First-principles data

| Compound | Space group | System | Method | Remark | Result |
|---|---|---|---|---|---|
| ZnCd3Te4 | Amm2, No. 38 | - | DFT (r2SCAN) | - | cell volume per atom 33.5 Å^3/atom |
| MgGe3O4 | I4mm, No. 107 | - | hybrid DFT (HSE06) | - | calculated band gap 2.57 eV |
| BaSrSc2Se6 | Cm | - | DFT (r2SCAN) | - | D_calc 4.410 g/cc; avg. NN distance rNN 2.658 angstrom; unit-cell edge length a 14.45 angstrom; lattice constant b 5.446 angstrom; length of lattice vector c 7.814 angstrom; lattice parameter β (conventional cell) 105.0 deg |
| MnCo4 | I4/m | - | DFT-PBEsol | doubtful | average DOS within approximately ±0.4 eV of the Fermi level 1.415 states/eV per atom; DOS spin polarization near EF -25.96 %; G_Hill 140.0 GPa; Hill Young's modulus EH 341.4 GPa; elastic stiffness constant C11 357.2 GPa; elastic stiffness constant C12 103.7 GPa |
| Ga3BP4 | Amm2, No. 38 | - | hybrid DFT (HSE06) | - | calculated direct band gap 1.653 eV |
| IrMnTaTi | F-43m, No. 216 | - | AM05 | - | formation energy -0.48 eV/atom |
| HfZrN | Pmn21 | - | DFT (r2SCAN) | - | unit-cell edge length a 3.267 angstrom; lattice constant b 5.469 angstrom; length of lattice vector c 5.282 angstrom; D_calc 9.985 g/cc; avg. NN distance rNN 2.245 angstrom |
| CuSiNS | P63mc | - | BEEF-vdW | - | formation energy 0.48 eV/atom |
| TlK2PBr6 | R-3, No. 148 | - | AM05 | - | cell volume per atom 36.2 Å^3/atom |
| CaBaSe2 | P6_3/mmc, No. 194 | at the lattice parameters of BaCaS2 | DD-RSH-CAM | - | calculated direct band gap 3.633 eV |
| VBi2O5 | Cmc2_1, No. 36 | - | PET-OMat-S (machine-learned potential) | - | cell volume per atom 15.4 Å^3/atom |
| Zn3PdRh2 | P4/mmm, No. 123 | biaxial ε∥ = +0.5%, (100) plane | DFT (r2SCAN) | - | minimum optical phonon frequency ω_min at the Γ point (imaginary modes negative) 103.3 cm⁻¹ |
| Zn2SSe | P-4m2, No. 115 | under 1.5 GPa pressure | hybrid DFT (HSE06) | - | volumetric strain -2.079 % |
| Sn4GeTe5 | I4 | - | DFT (LDA) | - | minimum optical phonon frequency ω_min at the Γ point (imaginary modes negative) 14.24 cm⁻¹ |
| NaHS | I4/m, No. 87 | biaxial ε∥ = +2.4%, (001) plane | DFT (r2SCAN) | - | static k value 9.2 |
| AuLaSO2 | P2_1, No. 4 | - | DFT (r2SCAN) | - | D_calc 6.516 g/cc; avg. NN distance rNN 2.142 angstrom; unit-cell edge length a 4.051 angstrom; lattice constant b 6.794 angstrom; length of lattice vector c 7.569 angstrom; lattice parameter β (conventional cell) 101.9 deg |